DFT results

Within DD-PBE0, monoclinic barium pentatitanate in P21/c is found to have a theoretical widest gap near the Fermi level of 4.235 eV and a theoretical gap between filled and empty levels of 4.235 eV.

the (100) tetragonal Sr2CuGe2O7 surface in P-421m (12.4 Å slab) was studied in PBEsol, where its net moment equals 0.08 μB per atom.

A V(Ge) (q = 0) center (site 3 of 3) in tetragonal La2Pt3InGe4 in P-4m2 (supercell size: 30 atoms, reference: pure elements) was studied in MACE-MPA-0 (machine-learned potential), where its defect formation energy equals 0.89 eV.

Within r2SCAN-L, TaNb2CN2 in P3m1 is found to have a density of states within about 0.4 eV of the Fermi level of 0.320 states/eV per atom.